Computed values

With DFT-r2SCAN, we obtain for Nd2CuO4 (Cmce) a shear modulus of 63.9 GPa, a modulus of elasticity of 167 GPa, a Poisson coefficient of 0.31, a ρ of 7.54 g/cm³, a bulk modulus of elasticity of 143 GPa and a universal anisotropic index of 0.59. In the lab, Nd2CuO4 (tetragonal, I4/mmm) shows a density of 7.3 g/cm³. Calculations on Ga2CuY (Cmcm) with DFT-r2SCAN yield a shear modulus of 45.5 GPa, a modulus of elasticity of 118 GPa, a Poisson coefficient of 0.29, a ρ of 6.64 g/cm³, a bulk modulus of elasticity of 94.4 GPa and a universal anisotropic index of 1.1. Calculations on IrMnCrTi (F-43m) with DFT-r2SCAN yield a shear modulus of 101 GPa, a modulus of elasticity of 253 GPa, a Poisson coefficient of 0.25, a ρ of 10.1 g/cm³, a bulk modulus of elasticity of 167 GPa and a universal anisotropic index of 0.28. With r2SCAN+rVV10, we obtain for α-PdCl2 (Pnnm) a shear modulus of 10.5 GPa, a modulus of elasticity of 27.4 GPa, a Poisson coefficient of 0.30, a ρ of 4.37 g/cm³, a bulk modulus of elasticity of 17.4 GPa and a universal anisotropic index of 7.0. In the lab, PdCl2 (Pnnm) shows a density of 4 g/cm³ (rhombic). With DFT-r2SCAN, we obtain for BaMgS2O8 (R-3) a shear modulus of 37.4 GPa, a modulus of elasticity of 92.4 GPa, a Poisson coefficient of 0.23, a ρ of 3.85 g/cm³, a bulk modulus of elasticity of 56.2 GPa and a universal anisotropic index of 0.90. Calculations on GaRbH2 (Pnma) with DFT-r2SCAN yield a shear modulus of 11.9 GPa, a modulus of elasticity of 29.2 GPa, a Poisson coefficient of 0.23, a ρ of 3.29 g/cm³, a bulk modulus of elasticity of 16.6 GPa and a universal anisotropic index of 1.4. With r2SCAN+rVV10, we obtain for RhCuF5 (C2/c) a shear modulus of 17.5 GPa, a modulus of elasticity of 45.2 GPa, a Poisson coefficient of 0.29, a ρ of 4.99 g/cm³, a bulk modulus of elasticity of 23.7 GPa and a universal anisotropic index of 5.3. Calculations on ordered Mg0.5Cd0.5Te (P-4m2) with r2SCAN+rVV10 yield a shear modulus of 13.3 GPa, a modulus of elasticity of 35.9 GPa, a Poisson coefficient of 0.35, a ρ of 4.79 g/cm³, a bulk modulus of elasticity of 40.5 GPa and a universal anisotropic index of 0.98. Calculations on AuPd5P (P4/mmm) with DFT-r2SCAN yield a shear modulus of 50.3 GPa, a modulus of elasticity of 138 GPa, a Poisson coefficient of 0.37, a ρ of 11.7 g/cm³, a bulk modulus of elasticity of 173 GPa and a universal anisotropic index of 0.81. Calculations on Ga5Ba5As (P-6m2) with DFT-r2SCAN yield a shear modulus of 22.1 GPa, a modulus of elasticity of 54.6 GPa, a Poisson coefficient of 0.24, a ρ of 5.65 g/cm³, a bulk modulus of elasticity of 34.4 GPa and a universal anisotropic index of 0.13. Calculations on ordered Mg2IrGe0.5Si0.5 (P-6m2) with DFT-r2SCAN yield a shear modulus of 70.6 GPa, a modulus of elasticity of 176 GPa, a Poisson coefficient of 0.24, a ρ of 7.14 g/cm³, a bulk modulus of elasticity of 107 GPa and a universal anisotropic index of 0.29. Calculations on Rh2MnHf (Fm-3m) with DFT-r2SCAN yield a shear modulus of 75.3 GPa, a modulus of elasticity of 199 GPa, a Poisson coefficient of 0.32, a ρ of 11.7 g/cm³, a bulk modulus of elasticity of 188 GPa and a universal anisotropic index of 0.42. Calculations on V4Ge2CN (P-3m1) with DFT-r2SCAN yield a shear modulus of 96.1 GPa, a modulus of elasticity of 238 GPa, a Poisson coefficient of 0.24, a ρ of 6.59 g/cm³, a bulk modulus of elasticity of 151 GPa and a universal anisotropic index of 0.39. With r2SCAN+U, we obtain for MgCr3S3O24Se3 (P1) a shear modulus of 35.7 GPa, a modulus of elasticity of 88.1 GPa, a Poisson coefficient of 0.24, a ρ of 3.33 g/cm³, a bulk modulus of elasticity of 55.1 GPa and a universal anisotropic index of 0.40. Calculations on AlCuZr (P-62m) with DFT-r2SCAN yield a shear modulus of 78.2 GPa, a modulus of elasticity of 196 GPa, a Poisson coefficient of 0.25, a ρ of 6.10 g/cm³, a bulk modulus of elasticity of 132 GPa and a universal anisotropic index of 0.49. With DFT-r2SCAN, we obtain for FeRh3Ga4 (P4/mmm) a shear modulus of 76.1 GPa, a modulus of elasticity of 200 GPa, a Poisson coefficient of 0.31, a ρ of 10 g/cm³, a bulk modulus of elasticity of 177 GPa and a universal anisotropic index of 0.16.